DFT results

## tetragonal CuAl2 (#140), Cl-O pair (Cl off-centre on a vacant Al site and interstitial O), θ phase structure, 96-site supercell
DFT-r2SCAN results
remark: not checked against measurements; the lone Cl has another site of nearly the same energy; may include binding to the vacancy beside Cl
binding energy (of the most stable configuration found, positive if they attract): 0.299 eV

## cubic Co (#225), F-O pair (F off-centre on a vacant Co site and interstitial O), 108-site supercell
DFT-r2SCAN results
remark: not checked against measurements; r2SCAN overstates cobalt's moment; may include binding to the vacancy beside F; the interaction reaches far, so further shells and periodic images may matter
binding energy (of the most stable configuration found, positive if they attract): 1.232 eV

## single Re atom on S-deficient freestanding monolayer 1T-PtS2, with a closest pair of S atoms removed from the top and bottom surfaces
rev-vdW-DF2 on r2SCAN+rVV10 geometries results
remark: the same calculation in r2SCAN+rVV10 missed its lab check; the empty opening is metastable; a lower state that displaces an atom of the sheet isn't counted
binding energy (at its deepest site, against the free atom, positive if bound): 5.71 eV

## hexagonal Ru (#194), Si-F pair (Si on Ru's site and F off-centre on a vacant Ru site), 96-site supercell, 2.91 Å apart, on lattice sites 2.71 Å apart, sharing 1 host neighbour, F beside 3 Ru
DFT-r2SCAN results
remark: this method missed its lab check on indium's pairs in Cu and Ag; may include binding to the vacancy beside F; the interaction reaches far, so further shells and periodic images may matter
binding energy (positive if they attract): 0.316 eV

## orthorhombic NiSi (#62), O-O pair (O off-centre on a vacant Ni site), MnP type structure, 96-site supercell, 2.31 Å apart, on lattice sites 2.65 Å apart, sharing 1 host neighbour, each O beside 3 Si
PBEsol on rescaled r2SCAN geometries results
remark: not checked against measurements; may include binding to the vacancy beside O
binding energy (positive if they attract): 1.412 eV

## one Sr atom on free-standing monolayer 1T-HfSe2 with one Se vacancy in the upper face
rev-vdW-DF2 on r2SCAN+rVV10 geometries results
remark: the same calculation in r2SCAN+rVV10 missed its lab check
binding energy (at its deepest site, against the free atom, positive if bound): 2.92 eV
energy relative to an adatom on the pristine sheet (at its deepest site): 0.23 eV

## one B atom on free-standing monolayer 1H-WS2 with one S vacancy in the upper face
HSE06-D3(BJ) on r2SCAN+rVV10 geometries results
remark: barely checked against measurements
binding energy (at its deepest site, against the free atom, positive if bound): 5.42 eV
energy relative to an adatom on the pristine sheet (at its deepest site): -3.27 eV

## one Zr atom on an ideal, vacancy-free InSe ML membrane (freestanding)
RPBE on r2SCAN+rVV10 geometries results
remark: the same calculation in r2SCAN+rVV10 missed its lab check; a lower state that displaces an atom of the sheet isn't counted
binding energy (at its deepest site, against the free atom, positive if bound): 3.37 eV